DFT results

Calculations on Ru2La2Br (P-6m2) with r²SCAN+rVV10 (remark: the magnetic order is undecided) yield a largest atomic moment of 0.65 μB, a magnetisation of 0.11 T, a size of the spin polarisation at Fermi level of 4 % and a lead of parallel spins over the best other order of 1 meV per magnetic atom.